Computed values

We ran PBEsol on CaCo2Si2 (I4/mmm) (+2% uniaxial strain along [110]) and found that its electronic density of states near the Fermi level (within about 0.2 eV) is 0.465 states/eV per atom, its strain energy per atom is 4.261 meV per atom and its σ_uniaxial (tensile > 0) is 4.531 GPa.